Computed values

## orthorhombic Zn4SSe2Te (C222, No. 21)
PET-OMat-S (machine-learned potential) results
remark: without LO-TO splitting
ω_max(Γ): 286 1/cm

## trigonal W4AgRhAl6 (P-3m1, No. 164)
PET-OMat-S (machine-learned potential) results
remark: without LO-TO splitting
ω_max(Γ): 549 1/cm

## cubic K2HgF6 (Fm-3m, No. 225)
PET-MAD-S 1.6 (machine-learned potential) results
remark: without LO-TO splitting
ω_max(Γ): 476 1/cm

## In3AlNSb3 (P3m1)
MACE-MPA-0 (machine-learned potential) results
remark: without LO-TO splitting
ω_max(Γ): 489 1/cm

## tetragonal Mn5Al3 (I4/mcm, No. 140)
DFT-PBEsol results
remark: without LO-TO splitting
ω_max(Γ): 418 1/cm

## orthorhombic ZrTa2Ti3Sn3 (Amm2, No. 38)
DFT-PBEsol results
remark: without LO-TO splitting
ω_max(Γ): 317 1/cm

## tetragonal BaAu2O2 (I41/amd, No. 141)
WC results
remark: without LO-TO splitting
ω_max(Γ): 547 1/cm

## Au2SiSe3 (Cmc21)
DFT-PBEsol results
remark: without LO-TO splitting
ω_max(Γ): 429 1/cm

## trigonal Ta2MoRu8Ni (P3m1, No. 156)
PET-OMat-S (machine-learned potential) results
remark: without LO-TO splitting
ω_max(Γ): 350 1/cm

## monoclinic Cd6SnS3Se4 (Cm, No. 8)
MACE-MPA-0 (machine-learned potential) results
remark: without LO-TO splitting
ω_max(Γ): 216 1/cm

## orthorhombic ordered SrS0.25Se0.75 (Cmmm, No. 65)
PET-OMAD-S (machine-learned potential) results
remark: without LO-TO splitting
ω_max(Γ): 195 1/cm

## monoclinic La4SiO8 (C2/m, No. 12)
SevenNet-0 (machine-learned potential) results
remark: without LO-TO splitting
ω_max(Γ): 936 1/cm

## monoclinic MnCo2Pt5Ni2 (P2/m, No. 10)
SevenNet-0 (machine-learned potential) results
remark: without LO-TO splitting
ω_max(Γ): 218 1/cm

## rhombohedral Si4NbC3N2 (R-3m, No. 166)
SevenNet-0 (machine-learned potential) results
remark: without LO-TO splitting
ω_max(Γ): 965 1/cm

## tetragonal CuNi5Mn2 (I4/mmm, No. 139)
MACE-MPA-0 (machine-learned potential) results
remark: without LO-TO splitting
ω_max(Γ): 284 1/cm

## cubic Laves phase PuNi2
DFT-PBEsol results
remark: without LO-TO splitting
ω_max(Γ): 306 1/cm

## orthorhombic potassium aluminate, +1.6% (001) biaxial strain, out-of-plane dimension fixed
DFT-PBEsol results
remark: without LO-TO splitting
ω_max(Γ): 881 1/cm

## MgPb3Se2Te2 (Cmmm)
MACE-MPA-0 (machine-learned potential) results
remark: without LO-TO splitting
ω_max(Γ): 206 1/cm

## rhombohedral Sc2SbS (R-3m, No. 166)
MACE-MPA-0 (machine-learned potential) results
remark: without LO-TO splitting
ω_max(Γ): 255 1/cm

## orthorhombic ordered PdGe0.5Si0.5 (Pmc21, No. 26)
MACE-MPA-0 (machine-learned potential) results
remark: without LO-TO splitting
ω_max(Γ): 298 1/cm

## tetragonal CoPt4Ni3 (I4/mmm, No. 139)
EAM (force field) results
remark: without LO-TO splitting
ω_max(Γ): 245 1/cm

## monoclinic CsSnH (P21/m, No. 11)
PET-OMat-S (machine-learned potential) results
remark: without LO-TO splitting
ω_max(Γ): 1431 1/cm

## NaAlSi (P4/nmm), +2% biaxial strain in the (001) plane
DFT-PBEsol results
remark: without LO-TO splitting
ω_max(Γ): 384 1/cm

## TaWMo4CuIr (Pmm2)
MACE-MPA-0 (machine-learned potential) results
remark: without LO-TO splitting
ω_max(Γ): 185 1/cm